DFT results

Within r2SCAN, NNb (space group Fm3̄m, no. 225) (isotropic in-plane tensile strain, (111) orientation, out-of-plane lattice spacing optimized) (remark: in r2SCAN the structure is unstable, or nearly so, even before it's strained) is found to have a bond distance r_Nb–N (bond with the largest elongation, ε_biaxial = 0%) of 2.206 angstrom, a bond distance r_Nb–N (bond with the largest elongation, ε_biaxial = 0.8%) of 2.210 angstrom, a bond distance r_Nb–N (bond with the largest elongation, ε_biaxial = 2%) of 2.217 angstrom, a bond distance r_Nb–N (bond with the largest elongation, ε_biaxial = 4%) of 2.234 angstrom, a bond distance r_Nb–N (bond with the largest elongation, ε_biaxial = 6%) of 2.251 angstrom and a bond distance r_Nb–N (bond with the largest elongation, ε_biaxial = 8%) of 2.269 angstrom.